Simulation summary

formula  system  method  remark  result
Ru(dmpd)2-dosed a-HfO2, 6.7 OH/nm², i.e. O-H* + Ru(dmpd)2 → O-Ru(dmpd)* + Hdmpd  reaction Ru(dmpd)* + H2 → RuH(dmpd)* + H* (with that H on an atom that held the fragment), surface cell area 1.19 nm²  r²SCAN+rVV10  one patch of a glass that a learned potential made; the precursor's own reaction is doubtful  H–O separation at the saddle point for the bond that forms 1.14 angstrom; Ru–H separation at the saddle point for the bond that forms 1.74 angstrom; transition-state distance of the cleaved H-H bond 1.16 angstrom; minimum possible magnitude of the transition state's imaginary frequency 487 cm⁻¹
TiN (100), bare  MoCl5 adsorbed on a full inhibitor layer of acetone (bound by acetone → C3H5O* + ½ H2; 3.4 per nm²), less one molecule per cell,, surface cell area 1.78 nm²  r²SCAN+rVV10  not checked against measurements  non-dissociative adsorption energy (negative if bound) -4.32 eV